Calculated properties

We ran ωB97M-V//ωB97X-D3(BJ) on the gas-phase DEA reaction e⁻ + BeBr → Be + Br⁻ (remark: not checked against measurements) and found that its 0 K thermochemical threshold energy is -0.21 eV.
When dissociative electron attachment to gas-phase InF2I yielding F⁻ and InFI is calculated with r2SCAN-D4//ωB97X-D3(BJ) (remark: not checked against measurements), the 0 K thermochemical threshold energy is 1.06 eV.
We ran PBE0-D3(BJ)//ωB97X-D3(BJ) on the gas-phase dissociative ionization e⁻ + SiHMe(OEt) → SiH(OEt) + CH3⁺ + 2 e⁻ (remark: not checked against measurements) and found that its 0 K thermochemical threshold energy is 12.37 eV.
When the gas-phase dissociative electron attachment e⁻ + MoO(acac)2 → Mo(acac)2 + O⁻ (acac: acetylacetonato) is calculated with B2GP-PLYP-D3(BJ)//ωB97X-D3(BJ) (remark: not checked against measurements), the 0 K thermochemical threshold energy is 4.88 eV.
When the gas-phase dissociative ionization e⁻ + BHEt → BH + C2H5⁺ + 2 e⁻ is calculated with PBE0-D3(BJ)//ωB97X-D3(BJ) (remark: not checked against measurements), the 0 K thermochemical threshold energy is 11.87 eV.
When the gas-phase dissociative ionization e⁻ + Zr(NMe2)(OH) → Zr(OH)⁺ + NMe2 + 2 e⁻ is calculated with PBE0-D3(BJ)//ωB97X-D3(BJ) (remark: not checked against measurements; a ground state's spin is unsure), the 0 K thermochemical threshold energy is 9.79 eV.
We ran r2SCAN-D4//ωB97X-D3(BJ) on the gas-phase dissociative electron attachment e⁻ + GaMe3(NH3) → GaMe2(NH3) + CH3⁻ (remark: not checked against measurements) and found that its 0 K thermochemical threshold energy is 3.20 eV.
We ran PBE0-D3(BJ)//ωB97X-D3(BJ) on the gas-phase dissociative ionization e⁻ + SiCl2(NHtBu) → SiCl(NHtBu) + Cl⁺ + 2 e⁻ (remark: not checked against measurements) and found that its 0 K thermochemical threshold energy is 15.82 eV.